Computed values

When In₂Se₅ (I4/m) is calculated with r²SCAN+rVV10 (remark: without LO-TO splitting), the ω_max(Γ) is 246 cm^-1. We ran r²SCAN+rVV10 and r²SCAN on Sb₂O₂(CO₃) (Cm) and found that its elastic stiffness constant C44 is 14.8 GPa, its elastic stiffness constant C55 is 20.1 GPa, its elastic stiffness constant C66 is 27.8 GPa, its elastic stiffness constant C15 is 2.6 GPa, its elastic stiffness constant C25 is -2.3 GPa and its elastic stiffness constant C35 is 11.4 GPa. We ran r²SCAN+rVV10 on MnZrSe4 (C2/m) (at 300 K) (remark: metallic, and in good metals electrons carry most of the heat; the lattice part leaves out scattering by electrons, so may be too high) and found that its a-axis lattice thermal conductivity is 1.9 W/(m·K), its lattice thermal conductivity along the b axis is 7.1 W/(m·K) and its κ_L along c is 4.4 W/(m·K). We ran r2SCAN meta-GGA on β-Si3N4 (P63/m) and found that its average vibrational frequency of the silicon atoms is 541 cm^-1 and its average vibrational frequency of the nitrogen atoms is 688 cm^-1.